r2SCAN on HSE06 geometries gives a vacancy on the aluminum sublattice in α-Al₂O₃ (q = +3, S = 2, approximate C1 symmetry) (remark: a lower, rearranged state exists; the state is in doubt; the ground state is unsure) a net spin on all the Al atoms of -0.06 electrons and a net spin on all the O atoms of 4.06 electrons.
DFT-HSE06 gives C on N's site next to a vacancy of N in wurtzite AlN (P63mc) (charge -1, spin 1/2, about Cs symmetry) a net spin on all the Al atoms of 0.72 electrons, a net spin on all the C atoms of 0.00 electrons and a net spin on all the N atoms of 0.28 electrons.